We ran PW91 on a neutral Ru vacancy (site 2 of 2) in Ru2Si [Pnma] (24-atom cell) and found that its near-Fermi-level density of states (DOS, window half-width ≈ 0.4 eV) is 0.856 states/eV per atom.

We ran PET-OMat-S (machine-learned potential) on bcc Mo(111) (d_slab = 6.4 Å) and found that its surface energy is 3.04 J/m^2. In experiments on Mo (bcc, Im-3m), the mean surface energy is 2.2 J/m².

When CsAlBr₄ [Pnma] is calculated with GGA-PBE, the E_form is -1.56 eV atom⁻¹.

We ran DFT-LDA on a two-dimensional (2D) nanosheet of HfZrSeSO₄ (remark: doubtful) and found that its IP is 5.22 eV.